Si [Fd-3m], ordered alloy with Be on 1 of 16 Si sites, neutral Si15Be cell of symmetry F-43m, in shear on (111) along [11-2], other stresses relaxed
functional: DFT (r2SCAN)
ΔV/V0 at shear strain γ = 1.4%: 0.0 %
ΔV/V0 at shear strain γ = 3.5%: 0.0 %
ΔV/V0 at shear strain γ = 7%: -0.1 %
ΔV/V0 at shear strain γ = 10.5%: -0.3 %
ΔV/V0 at shear strain γ = 14%: -0.6 %
ΔV/V0 at shear strain γ = 17.5%: -0.9 %